Computed values

Task: estimate the detailed balance with unit sticking on optB88-vdW//rev-vdW-DF2 result for CH3Br adsorbed on the Si-terminated C54 TiSi2(111) surface (remark: the same calculation in rev-vdW-DF2 missed its lab check on binding energies).
Answer: log10 of the rate constant for desorption in s⁻¹ at 200 °C 11.2, log10 of the rate constant for desorption in s⁻¹ at 300 °C 11.8 and log10 of the rate constant for desorption in s⁻¹ at 400 °C 12.2

Q: What does detailed balance with unit sticking on optB88-vdW//rev-vdW-DF2 give for Ru(10-15) with adsorbed C6H6 (remark: the same calculation in rev-vdW-DF2 missed its lab check on binding energies)?
A: The log10 of the rate constant for desorption in s⁻¹ at 200 °C is -8.6, the log10 of the rate constant for desorption in s⁻¹ at 300 °C is -4.2 and the log10 of the rate constant for desorption in s⁻¹ at 400 °C is -1.2.

Task: estimate the detailed balance with unit sticking on r²SCAN+rVV10//rev-vdW-DF2 result for SiHI3 adsorbed on Si-terminated ZrSi2(021) (axes c < a < b) (remark: the same calculation in rev-vdW-DF2 missed its lab check on binding energies; some starts fell apart, so it may be short-lived).
Answer: log10 of the rate constant for desorption in s⁻¹ at 200 °C 10.1, log10 of the rate constant for desorption in s⁻¹ at 300 °C 11.3 and log10 of the rate constant for desorption in s⁻¹ at 400 °C 12.0

Q: What does detailed balance with unit sticking on RPBE//rev-vdW-DF2 give for Al(N(CH3)2)2(acac) adsorbed on Al-terminated RuAl(100) (acac: acetylacetonate) (remark: the same calculation in rev-vdW-DF2 missed its lab check on binding energies)?
A: The log10 of the rate constant for desorption in s⁻¹ at 200 °C is 10.1, the log10 of the rate constant for desorption in s⁻¹ at 300 °C is 12.1 and the log10 of the rate constant for desorption in s⁻¹ at 400 °C is 13.5.

Q: What does detailed balance with unit sticking on r²SCAN+rVV10//rev-vdW-DF2 give for CpH adsorbed on Si-terminated NbSi2(10-12) (remark: the same calculation in rev-vdW-DF2 missed its lab check on binding energies)?
A: The log10 of the rate constant for desorption in s⁻¹ at 200 °C is 1.9, the log10 of the rate constant for desorption in s⁻¹ at 300 °C is 4.7 and the log10 of the rate constant for desorption in s⁻¹ at 400 °C is 6.7.

Task: estimate the detailed balance with unit sticking on optB88-vdW//rev-vdW-DF2 result for W(110) with adsorbed CO (remark: the same calculation in rev-vdW-DF2 missed its lab check on binding energies).
Answer: log10 of the rate constant for desorption in s⁻¹ at 200 °C -4.0, log10 of the rate constant for desorption in s⁻¹ at 300 °C -0.5 and log10 of the rate constant for desorption in s⁻¹ at 400 °C 1.9

Q: What does detailed balance with unit sticking on r²SCAN+rVV10//rev-vdW-DF2 give for adsorbed SiH3Cl on Si-terminated Mo3Si(110) (remark: the same calculation in rev-vdW-DF2 missed its lab check on binding energies)?
A: The log10 of the rate constant for desorption in s⁻¹ at 200 °C is -0.7, the log10 of the rate constant for desorption in s⁻¹ at 300 °C is 2.4 and the log10 of the rate constant for desorption in s⁻¹ at 400 °C is 4.5.

Q: What does detailed balance with unit sticking on rev-vdW-DF2 give for atomic Cl adsorbed on Al-terminated θ-CuAl2(001) (remark: this method missed its lab check on binding energies)?
A: The log10 of the rate constant for desorption in s⁻¹ at 200 °C is -27.3, the log10 of the rate constant for desorption in s⁻¹ at 300 °C is -20.1 and the log10 of the rate constant for desorption in s⁻¹ at 400 °C is -15.1.

Q: What does detailed balance with unit sticking on RPBE//rev-vdW-DF2 give for adsorbed MoOCl4 on Si-terminated Mo5Si3(110) (remark: the same calculation in rev-vdW-DF2 missed its lab check on binding energies)?
A: The log10 of the rate constant for desorption in s⁻¹ at 200 °C is 3.2, the log10 of the rate constant for desorption in s⁻¹ at 300 °C is 5.8 and the log10 of the rate constant for desorption in s⁻¹ at 400 °C is 7.7.

Q: What does detailed balance with unit sticking on rev-vdW-DF2 give for RuI3 adsorbed on CsCl-type RuSi(110) with Ru/Si termination (remark: this method missed its lab check on binding energies)?
A: The log10 of the rate constant for desorption in s⁻¹ at 200 °C is -38.2, the log10 of the rate constant for desorption in s⁻¹ at 300 °C is -28.2 and the log10 of the rate constant for desorption in s⁻¹ at 400 °C is -21.2.

Task: estimate the detailed balance with unit sticking on rev-vdW-DF2 result for the N2 adsorbate on the Al/Ir-terminated IrAl(110) facet (remark: this method missed its lab check on binding energies).
Answer: log10 of the rate constant for desorption in s⁻¹ at 200 °C 9.8, log10 of the rate constant for desorption in s⁻¹ at 300 °C 10.7 and log10 of the rate constant for desorption in s⁻¹ at 400 °C 11.4

Task: estimate the detailed balance with unit sticking on optB88-vdW//rev-vdW-DF2 result for Cl adatom on the Al-terminated (110) surface of Al3Ti (remark: the same calculation in rev-vdW-DF2 missed its lab check on binding energies).
Answer: log10 of the rate constant for desorption in s⁻¹ at 200 °C -24.9, log10 of the rate constant for desorption in s⁻¹ at 300 °C -18.1 and log10 of the rate constant for desorption in s⁻¹ at 400 °C -13.4

Task: estimate the detailed balance with unit sticking on r²SCAN+rVV10//rev-vdW-DF2 result for Ir(111) with adsorbed CH4 (remark: the same calculation in rev-vdW-DF2 missed its lab check on binding energies).
Answer: log10 of the rate constant for desorption in s⁻¹ at 200 °C 10.9, log10 of the rate constant for desorption in s⁻¹ at 300 °C 11.0 and log10 of the rate constant for desorption in s⁻¹ at 400 °C 11.1

Task: estimate the detailed balance with unit sticking on r²SCAN+rVV10//rev-vdW-DF2 result for the TiF4 adsorbate on the N/Ti-terminated TiN(100) facet (remark: the same calculation in rev-vdW-DF2 missed its lab check on binding energies).
Answer: log10 of the rate constant for desorption in s⁻¹ at 200 °C -20.6, log10 of the rate constant for desorption in s⁻¹ at 300 °C -13.9 and log10 of the rate constant for desorption in s⁻¹ at 400 °C -9.3

Task: estimate the detailed balance with unit sticking on RPBE//rev-vdW-DF2 result for the PF3 adsorbate on the Co/Si-terminated CoSi2(110) facet (remark: the same calculation in rev-vdW-DF2 missed its lab check on binding energies).
Answer: log10 of the rate constant for desorption in s⁻¹ at 200 °C 7.6, log10 of the rate constant for desorption in s⁻¹ at 300 °C 9.1 and log10 of the rate constant for desorption in s⁻¹ at 400 °C 10.1

Task: estimate the detailed balance with unit sticking on rev-vdW-DF2 result for Al(CH3)2Cl adsorbed on Al/Sc-terminated Al3Sc(111) (remark: this method missed its lab check on binding energies; some starts fell apart, so it may be short-lived).
Answer: log10 of the rate constant for desorption in s⁻¹ at 200 °C 2.8, log10 of the rate constant for desorption in s⁻¹ at 300 °C 5.3 and log10 of the rate constant for desorption in s⁻¹ at 400 °C 7.0

Q: What does detailed balance with unit sticking on rev-vdW-DF2 give for NO(ads) on the mixed Ni–Si termination of NiSi(010) (unit cell edges b < a < c) (remark: this method missed its lab check on binding energies)?
A: The log10 of the rate constant for desorption in s⁻¹ at 200 °C is -10.2, the log10 of the rate constant for desorption in s⁻¹ at 300 °C is -5.4 and the log10 of the rate constant for desorption in s⁻¹ at 400 °C is -2.1.

Task: estimate the detailed balance with unit sticking on RPBE//rev-vdW-DF2 result for adsorbed C2H2 on Al-terminated Al3Ta(110) (remark: the same calculation in rev-vdW-DF2 missed its lab check on binding energies).
Answer: log10 of the rate constant for desorption in s⁻¹ at 200 °C 5.1, log10 of the rate constant for desorption in s⁻¹ at 300 °C 7.2 and log10 of the rate constant for desorption in s⁻¹ at 400 °C 8.6

Task: estimate the detailed balance with unit sticking on rev-vdW-DF2 result for AlCp adsorbed on Al/Co-terminated CoAl(110) (remark: this method missed its lab check on binding energies).
Answer: log10 of the rate constant for desorption in s⁻¹ at 200 °C -14.8, log10 of the rate constant for desorption in s⁻¹ at 300 °C -9.5 and log10 of the rate constant for desorption in s⁻¹ at 400 °C -5.7

Task: estimate the detailed balance with unit sticking on r²SCAN+rVV10//rev-vdW-DF2 result for Mo(110) with adsorbed CO2 (remark: the same calculation in rev-vdW-DF2 missed its lab check on binding energies).
Answer: log10 of the rate constant for desorption in s⁻¹ at 200 °C -2.2, log10 of the rate constant for desorption in s⁻¹ at 300 °C 1.1 and log10 of the rate constant for desorption in s⁻¹ at 400 °C 3.3

Q: What does detailed balance with unit sticking on r²SCAN+rVV10//rev-vdW-DF2 give for Al(Me-amd)(CH3)2 adsorbed on Ni(111) (Me-amd: N,N'-dimethylacetamidinate) (remark: the same calculation in rev-vdW-DF2 missed its lab check on binding energies)?
A: The log10 of the rate constant for desorption in s⁻¹ at 200 °C is -0.9, the log10 of the rate constant for desorption in s⁻¹ at 300 °C is 2.9 and the log10 of the rate constant for desorption in s⁻¹ at 400 °C is 5.5.

Task: estimate the detailed balance with unit sticking on optB88-vdW//rev-vdW-DF2 result for Al(C2H5)2F adsorbed on the Al-terminated (110) surface of γ-TiAl (remark: the same calculation in rev-vdW-DF2 missed its lab check on binding energies).
Answer: log10 of the rate constant for desorption in s⁻¹ at 200 °C 2.2, log10 of the rate constant for desorption in s⁻¹ at 300 °C 5.0 and log10 of the rate constant for desorption in s⁻¹ at 400 °C 7.0

Q: What does detailed balance with unit sticking on r²SCAN+rVV10//rev-vdW-DF2 give for NHNH adsorbed on Cu(111) (remark: the same calculation in rev-vdW-DF2 missed its lab check on binding energies)?
A: The log10 of the rate constant for desorption in s⁻¹ at 200 °C is 3.1, the log10 of the rate constant for desorption in s⁻¹ at 300 °C is 5.4 and the log10 of the rate constant for desorption in s⁻¹ at 400 °C is 7.0.

Q: What does detailed balance with unit sticking on optB88-vdW//rev-vdW-DF2 give for Rh(211) with adsorbed PF3 (remark: the same calculation in rev-vdW-DF2 missed its lab check on binding energies)?
A: The log10 of the rate constant for desorption in s⁻¹ at 200 °C is -2.3, the log10 of the rate constant for desorption in s⁻¹ at 300 °C is 0.9 and the log10 of the rate constant for desorption in s⁻¹ at 400 °C is 3.1.